DFT results

According to r²SCAN, Ti₃Pd₂ (110) (P4/mmm, tetragonal) (6.0 Å film) has a density of states within about 0.2 eV of the Fermi level of 0.971 states/eV per atom, a spin polarisation near the Fermi level of 26.32 % and a largest spin moment on one atom of 1.164 μB.
According to GGA-PBEsol, the Sn_Hf defect in Hf₂CN₄ (P3̄m1, trigonal) (1 in 8) has a theoretical widest gap near the Fermi level of 1.609 eV and a theoretical gap between filled and empty levels of 1.609 eV.
At the SCAN+rVV10 level, the As_N defect (site 4 of 8) in YSc₆GaN₈ (Pmm2, orthorhombic) (1 in 16) shows a theoretical gap between filled and empty levels of 0.116 eV.
At the PET-OMat-S (machine-learned potential) level, the Mn_Mo defect (next to 9 Ge) in TaMo₃Ge₇Si (Pm, monoclinic) (1 in 6) shows a substitution energy of 0.50 eV.
At the PBEsol+SOC level, the As_Se defect (3-fold site) in BaSiSe₃ (C2/m, monoclinic) (8.33% As) shows a net spin moment of the cell of 0.996 μB, a largest spin moment on one atom of 0.277 μB and a largest orbital moment on one atom, in size of 0.010 μB.
At the HSE level, MgRh2Pt (P4/mmm) shows a density of states within about 0.4 eV of the Fermi level of 0.489 states/eV per atom.
At the TASK level, MgHg₂Te₃ (100) (Imm2, orthorhombic) (9.2 Å film) shows an electron affinity of 3.55 eV.
According to HSE, the F_Cl defect in Na₂H₄BO₄Cl (P4/nmm, tetragonal) (1 in 4) (remark: doubtful: it includes the strain energy of another functional's geometry) has a substitution energy of -1.39 eV.
According to DFT-LDA, a neutral H interstitial in Rb2H2SeO2Cl4 (Cmc21) (44-atom cell, from the pure elements) (remark: doubtful: it includes the strain energy of another functional's geometry) has a formation energy of -0.19 eV.
At the r²SCAN level, the Ca_Pd defect (site 2 of 2) in D022 TaPd₃ (I4/mmm, tetragonal) (1 in 27) shows a substitution energy of 2.48 eV.
At the GGA-PBEsol level, SnTe₃ (100) (P4/nmm, tetragonal) (11.0 Å film) (remark: doubtful) shows a density of states within about 0.2 eV of the Fermi level of 0.381 states/eV per atom.
At the HSEsol level, the Ti_Mo defect (site 1 of 2) in alpha-nickel molybdate (1 in 4) shows a theoretical widest gap near the Fermi level of 1.889 eV, a theoretical gap between filled and empty levels of 1.889 eV, a net spin moment of the cell of 6 μB and a largest spin moment on one atom of 1.718 μB. In the lab, undoped NiMoO4 (C2/m) shows an optical gap of 2.81 eV (powder, UV-Vis diffuse reflectance).
At the vdW-DF2 level, the (100) surface of CdHg4SSe4 (I-4m2) (4.3 Å film) shows an electron affinity of 4.73 eV.
At the DFT-LDA level, the neutral Vac_Sn defect (site 1 of 6) in ordered Sn₀.₆Ge₀.₄ (Cm, monoclinic) (30-atom cell, Ge-rich) (remark: doubtful: it includes the strain energy of another functional's geometry) shows a formation energy of 1.93 eV.
At the GGA-PBEsol level, NdIrInGa₄ (P4/mmm, tetragonal) shows a net magnetic moment of 0.47 μB/atom.
According to HSE, potassium tribromide (P1̄, triclinic) has a theoretical band gap of 2.22 eV.
At the GGA-PBEsol level, BaSr₃Pt₄Te₄ (C2/m, monoclinic) shows a formation energy of -1.09 eV/atom.
According to PET-OMat-S (machine-learned potential), the (010) surface of CdZn3S2Se2 (Cm) (9.9 Å film) has a surface energy of 0.32 J/m2.
At the OFR2 level, a neutral Pd-on-Zr antisite in ZrPdSb (Pnma) (24-atom cell, from the pure elements) (remark: doubtful: it includes the strain energy of another functional's geometry) shows a formation energy of 1.27 eV.
At the GGA-PBEsol level, a (110) surface slab of SrCaMgP₂ (about 8 Å thick (on the ordered crystal's own axes)) shows a lattice constant a of 6.926 Å, a lattice constant b of 8.503 Å, a mean distance to the nearest neighbour of 2.638 Å and a height between the outermost atoms of 7.505 Å.
According to r2SCAN+SOC, Hf₃NbCN₂ (100) (I4mm, tetragonal) (11.2 Å film) has a density of states within about 0.2 eV of the Fermi level of 0.425 states/eV per atom.
According to DFT-LDA, the neutral Alᵢ defect in zinc aluminum selenide (P4̄2m, tetragonal) (56-atom cell, from the pure elements) (remark: doubtful: it includes the strain energy of another functional's geometry) has a formation energy of 2.50 eV.
According to r2SCAN+D3(BJ), the Lu_Hf defect (site 2 of 4) in Hf₄S₃Se₄Te (P3m1, trigonal) (1 in 12) has a density of states within about 0.4 eV of the Fermi level of 0.142 states/eV per atom.
According to HISS, Lu₅Ir₂ (001) (C2/c, monoclinic) (3.5 Å film) has a theoretical band gap of 0.00 eV.
At the r2SCAN+D3(BJ) level, the Al_B defect (6-fold site) in Ru₂B₃ (P6₃/mmc, hexagonal) (1 in 24) shows a substitution energy of 1.57 eV.
At the HSE level, the neutral Zn_Hg defect in HgZn₂SSe₂ (Cm, monoclinic) (36-atom cell) shows a theoretical widest gap near the Fermi level of 1.511 eV and a theoretical gap between filled and empty levels of 1.511 eV.
According to r2SCAN+SOC, the neutral Pd_Ca defect in Ca₂Pd₄InSb₃ (P4̄m2, tetragonal) (30-atom cell, from the pure elements) (remark: doubtful: it includes the strain energy of another functional's geometry) has a formation energy of 3.12 eV.
At the r2SCAN+SOC level, the Ti_In defect in In₆GaN₇ (R3̄, rhombohedral) (1 in 12) (remark: doubtful: it includes the strain energy of another functional's geometry) shows a substitution energy of -2.54 eV.
According to r2SCAN+D3(BJ), In6As5P (P31m) (remark: doubtful: it includes the strain energy of another functional's geometry) has an energy of mixing from InP and InAs in the P63mc structure of 1.518 meV/atom.
At the r2SCAN+SOC level, YScAs (P4/nmm) shows a volume of 22.2 Å³/atom.
According to PET-OMAD-S (machine-learned potential), In4Al2P3As3 (R3) has an elastic constant C44 of 24.97 GPa, a Poisson's ratio (Hill average) of 0.300, a Vickers hardness (empirical estimate) of 4.425 GPa, a longitudinal speed of sound in a polycrystal of 4.718 km/s, a transverse speed of sound in a polycrystal of 2.520 km/s and an elastic Debye temperature of 286.9 K.
At the r2SCAN+D3(BJ)-ATM level, the neutral Vac_As defect (site 1 of 4) in Al₃As₂Sb (Pm, monoclinic) (48-atom cell) (remark: doubtful) shows a net spin moment of the cell of 0.500 μB and a largest spin moment on one atom of 0.064 μB.